Compound	Symmetry	System	Method	Remark	Result	observed
CaGe2O3	#62	-	r²SCAN+rVV10	-	average volume per atom 16.0 Å³ per atom	-
Fe13Zn3	#221	-	r²SCAN	-	maximum local magnetic moment 2.81 μB; magnetisation μ0M 2.04 T; magnitude of the spin polarization at the Fermi level 22 %; E(lowest non-FM order) − E(FM) 131 meV per magnetic atom	-
Bi6O12Pb (0001) surface	#148	-	r²SCAN	perhaps lowered by a distortion	specific surface energy 0.34 J/m2	-
alpha-PbO2-type SnO2	Pbcn	(110) surface	r²SCAN	-	ionization potential (IP) 7.47 eV	SnO2 (P42/mnm): ionisation energy = 8.6 eV